r²SCAN predicts that orthorhombic Sr2NiIrGa4 (Amm2) has a states at the Fermi level of 0.45 per eV per atom.

r²SCAN gives monoclinic MnCo (Cm) a states at the Fermi level of 0.52 per eV per atom.

r²SCAN predicts that LaTiAs (P4/nmm) has a states at the Fermi level of 0.48 per eV per atom.

r²SCAN predicts that Ba2Pt4CuGe3 (P-4m2) has a states at the Fermi level of 0.51 per eV per atom.

r²SCAN gives Pd2AgCd3 (P4/mmm) a states at the Fermi level of 0.32 per eV per atom.

r2SCAN+rVV10 predicts that Ba3LaSe4 (Cmmm) has a states at the Fermi level of 0.28 per eV per atom.

r2SCAN+rVV10 predicts that Bi2Sn4Se7 (C2/m) has a states at the Fermi level of 0.059 per eV per atom.

r²SCAN gives orthorhombic dicobalt nitride (Cmmm) a states at the Fermi level of 0.28 per eV per atom.